rhombohedral S1 Se1 Zn2(112̄0) surface [#160], 5.8 Å film; PBEsol; conduction band minimum below the vacuum level: 3.73 eV
orthorhombic B1 C2 N1(110) surface [#17], 10.2 Å film; PBEsol; conduction band minimum below the vacuum level: 5.24 eV
orthorhombic Al1 As2 Ga2 N1(010) surface [#44], 7.7 Å film; PBE+D3; conduction band minimum below the vacuum level: 4.25 eV
As1 Br1 Cl2 I3 Sb1, two-dimensional structure; PBE (remark: doubtful); conduction band minimum below the vacuum level: 4.15 eV
rhombohedral Cd2 Pb3 Se1 Te4(112̄0) surface [#166], 8.8 Å film; PBE; conduction band minimum below the vacuum level: 3.89 eV
trigonal Al1 Ga1 N2(112̄0) surface [#156], 7.9 Å film; HSE06@PBE; conduction band minimum below the vacuum level: 3.15 eV
Sn2S3Se [Cm], sheet, 2 layers; PBE+D3(BJ); conduction band minimum below the vacuum level: 5.22 eV
aluminum arsenide, (110)-oriented film, about 8 Å thick; r²SCAN; conduction band minimum below the vacuum level: 4.24 eV
Bi5SbTe9 [Cm], sheet, 2 layers; r²SCAN+D3(BJ) (remark: doubtful); conduction band minimum below the vacuum level: 4.30 eV
orthorhombic Mg1 O5 Zr2(001) surface [#63], 5.2 Å film; HSE06@PBE; conduction band minimum below the vacuum level: 1.62 eV
monoclinic S1 Se3 Sn2 [#11], two-dimensional structure, 1 layer; rev-vdW-DF2 (remark: doubtful); conduction band minimum below the vacuum level: 5.57 eV
monoclinic Pt1 S1 Se3 Sn1 [#6], two-dimensional structure, 4 layers; LDA (remark: doubtful); conduction band minimum below the vacuum level: 4.84 eV